Computed values

transition-state theory on rev-vdW-DF2//r2SCAN+rVV10 gives the reaction O-H* + Hf(NMe2)4 → O-Hf(NMe2)3* + HNMe2 (Hf(NMe2)4 = tetrakis(dimethylamido)hafnium) at a full inhibitor layer of pyrrole (bound by pyrrole + OH* → C4H4N* + H2O; 3.3 per nm²), less one molecule per cell, on amorphous HfO2 surface bearing 6.7 OH groups per nm² (at a gas pressure of 10 Pa, in a 1.19 nm² simulation cell) (remark: not checked against measurements; one patch of a glass that a learned potential made; with estimated vibrations) an Ea,des of the gaseous product at 250 °C (Arrhenius) of 1.03 eV and a log10(k_des/s⁻¹) of the gaseous product at 250 °C of 9.3.
transition-state theory on HSE06-D3(BJ)//r2SCAN+rVV10 gives the reaction Ru(tmm)(CO)3 → Ru(tmm)(CO)2* + CO (Ru(tmm)(CO)3 = tricarbonyl(trimethylenemethane)ruthenium) at a full inhibitor layer of butanoic acid (bound by nPrCOOH + OH* → C4H7O2* + H2O; 0.7 per nm²) on SiOCH model surface of methylated a-SiO2 (2.8 Si-CH3/nm², 1.4 OH/nm²) (at a gas pressure of 10 Pa, in a 1.45 nm² simulation cell) (remark: not checked against measurements; one patch of a glass that a learned potential made; the slab may have a lower form; with estimated vibrations) an Ea,des of the gaseous product at 250 °C (Arrhenius) of 0.18 eV and a log10(k_des/s⁻¹) of the gaseous product at 250 °C of 12.3.
transition-state theory on rev-vdW-DF2//r2SCAN+rVV10 gives the reaction F* + BuSH → SBu* + HF (BuSH = butanethiol) on non-crystalline Si3N4 with areal densities of 4.3 F and 4.3 NH per square nanometre (at a gas pressure of 10 Pa, in a 1.16 nm² simulation cell) (remark: not checked against measurements; its edge-sharing tetrahedra may be unusually reactive; one patch of a glass that a learned potential made; the slab has a lower form) an Ea,des of the gaseous product at 250 °C (Arrhenius) of 0.32 eV and a log10(k_des/s⁻¹) of the gaseous product at 250 °C of 11.9.
transition-state theory on optB88-vdW//r2SCAN+rVV10 gives the reaction OH* + FC6H4NH2 → C6H5FN* + H2O on amorphous Al2O3 with 7.2 OH per nm² (1.11 nm² cell, gas at 10 Pa) (remark: not checked against measurements; one patch of a glass that a learned potential made; the slab has a lower form) an Ea,des of the gaseous product at 250 °C (Arrhenius) of 0.38 eV and a log10(k_des/s⁻¹) of the gaseous product at 250 °C of 11.9.